* amorphous InGaZnO4, O atom (neighbours Ga at 1.79 Å (which has 3 O), Zn at 1.93 Å (4 O), Zn at 2.08 Å (3 O); 2.2 Å from the defect) at an O vacancy holding one H (charge 0; as H on metal; the missing O was bonded to 2 Ga and 2 Zn; nearest metals Zn at 1.7 Å, Zn at 2.0 Å, Ga at 2.2 Å, Ga at 2.4 Å and Zn at 3.4 Å): r2SCAN (remark: not checked against measurements; a learned potential made the glass; this form is never the stable one in HSE06) isotropic ¹⁷O hyperfine coupling -37.5 MHz, principal ¹⁷O hyperfine value (smallest in size) -21.5 MHz, principal ¹⁷O hyperfine value (middle in size) -22.4 MHz, principal ¹⁷O hyperfine value (largest in size) -68.5 MHz